| Formula | Symmetry | Functional | Result |
|---|---|---|---|
| monoclinic Y2Zr3Sn4 | P2_1/c | r2SCAN meta-GGA | mean Y Bader volume 17.6 Å3; mean Zr Bader volume 18.0 Å3; mean Sn Bader volume 33.3 Å3 |
| hexagonal Ag3Ni2O4 | P6_3/mmc | r2SCAN meta-GGA | mean Ag Bader volume 16.3 Å3; mean Ni Bader volume 7.5 Å3; mean O Bader volume 10.2 Å3 |
| monoclinic AuAlTe2 | Cc | r²SCAN+rVV10 | mean Au Bader volume 28.5 Å3; mean Al Bader volume 7.7 Å3; mean Te Bader volume 41.8 Å3 |
| orthorhombic Sr2TmNbO6 | Imm2 | r2SCAN meta-GGA | mean Sr Bader volume 17.6 Å3; mean Tm Bader volume 11.5 Å3; mean Nb Bader volume 8.6 Å3; mean O Bader volume 14.5 Å3 |
| tetragonal Ba2Zn4In3Ga | P-4m2 | r2SCAN meta-GGA | mean Ba Bader volume 27.6 Å3; mean Zn Bader volume 21.2 Å3; mean In Bader volume 27.6 Å3; mean Ga Bader volume 24.2 Å3 |
| orthorhombic YGa6Al5 | Cmmm | r2SCAN meta-GGA | mean Y Bader volume 15.8 Å3; mean Ga Bader volume 20.0 Å3; mean Al Bader volume 15.2 Å3 |
| tetragonal Ba2PdAg | P4/mmm | r2SCAN meta-GGA | mean Ba Bader volume 28.1 Å3; mean Pd Bader volume 33.1 Å3; mean Ag Bader volume 35.5 Å3 |
| cubic Y12Ni6Bi | Im-3 | r2SCAN meta-GGA | mean Y Bader volume 20.4 Å3; mean Ni Bader volume 26.5 Å3; mean Bi Bader volume 48.4 Å3 |
| tetragonal Ca2Ir3ZnSi4 | P-4m2 | r2SCAN meta-GGA | mean Ca Bader volume 12.6 Å3; mean Ir Bader volume 26.0 Å3; mean Zn Bader volume 13.7 Å3; mean Si Bader volume 13.0 Å3 |
| Mg2IrIn | P4/mmm | r2SCAN meta-GGA | mean Mg Bader volume 5.8 Å3; mean Ir Bader volume 31.1 Å3; mean In Bader volume 30.7 Å3 |
| monoclinic La6PtAu2N | P2_1/c | r2SCAN meta-GGA | mean La Bader volume 26.6 Å3; mean Pt Bader volume 33.0 Å3; mean Au Bader volume 37.9 Å3; mean N Bader volume 16.0 Å3 |
| tetragonal MgAl | P4/mmm | r2SCAN meta-GGA | mean Mg Bader volume 6.8 Å3; mean Al Bader volume 30.9 Å3 |
| monoclinic C12H10N2 | Pc | r²SCAN+rVV10 | mean C Bader volume 10.4 Å3; mean H Bader volume 6.5 Å3; mean N Bader volume 17.2 Å3 |
| rhombohedral Tl4PbCdO8 | R3m | r2SCAN meta-GGA | mean Tl Bader volume 18.9 Å3; mean Pb Bader volume 14.9 Å3; mean Cd Bader volume 19.8 Å3; mean O Bader volume 14.3 Å3 |
| monoclinic HfZr4N | C2/c | r2SCAN meta-GGA | mean Hf Bader volume 28.2 Å3; mean Zr Bader volume 19.9 Å3; mean N Bader volume 11.9 Å3 |
| monoclinic Rb2PmSmTe4 | P2/m | r²SCAN+rVV10 | mean Rb Bader volume 29.7 Å3; mean Pm Bader volume 20.9 Å3; mean Sm Bader volume 20.3 Å3; mean Te Bader volume 51.1 Å3 |
| orthorhombic K3CmO3 | Imma | r2SCAN meta-GGA | mean K Bader volume 21.7 Å3; mean atomic basin volume of curium from Bader analysis 21.9 Å3; mean O Bader volume 18.6 Å3 |
| monoclinic NaAgS2O3·H2O | Pc | r2SCAN meta-GGA | mean Na Bader volume 8.4 Å3; mean Ag Bader volume 24.0 Å3; mean H Bader volume 2.1 Å3; mean S Bader volume 15.1 Å3; mean O Bader volume 17.2 Å3 |
| monoclinic Y2IrO6 | P2_1/c | r2SCAN meta-GGA | mean Y Bader volume 12.4 Å3; mean Ir Bader volume 10.2 Å3; mean O Bader volume 13.7 Å3 |
| triclinic BaLaNiNbO6 | P1 | r²SCAN+U | mean Ba Bader volume 20.5 Å3; mean La Bader volume 18.4 Å3; mean Ni Bader volume 8.8 Å3; mean Nb Bader volume 8.7 Å3; mean O Bader volume 12.3 Å3 |
| tetragonal MgCu5Zn4 | P4/mmm | r2SCAN meta-GGA | mean Mg Bader volume 5.7 Å3; mean Cu Bader volume 14.8 Å3; mean Zn Bader volume 12.4 Å3 |
| orthorhombic La3Cu2Zn2Si4 | Immm | r2SCAN meta-GGA | mean La Bader volume 22.1 Å3; mean Cu Bader volume 18.1 Å3; mean Zn Bader volume 15.4 Å3; mean Si Bader volume 21.7 Å3 |
| trigonal Na2BaS2 | P-3m1 | r²SCAN+rVV10 | mean Na Bader volume 10.2 Å3; mean Ba Bader volume 27.7 Å3; mean S Bader volume 42.5 Å3 |
| Tb2Os3Si5 | P4/mnc | r2SCAN meta-GGA | mean Tb Bader volume 15.9 Å3; mean Os Bader volume 20.7 Å3; mean Si Bader volume 13.7 Å3 |